twofold-coordinated N with a dangling bond (bonded to two Si) near the Si2N2O/Si(001) interface, 0.9 Å into the amorphous Si2N2O from interface 1, total charge +1, reaction: N-H + H in a bond of the channel → bare N + H2; HISS (remark: one path at one site in one model; a route with other bond changes is lower; an end point may not be fully relaxed; more than one step, with one saddle converged; the path dips below its start; not checked against measurements); Ea,fwd: 1.89 eV
the gas-phase dissociative electron attachment e⁻ + GeHI3 → GeHI2 + I⁻; r2SCAN-D4//ωB97X-D3(BJ) (remark: not checked against measurements); thermochemical threshold Eth(0 K): -0.57 eV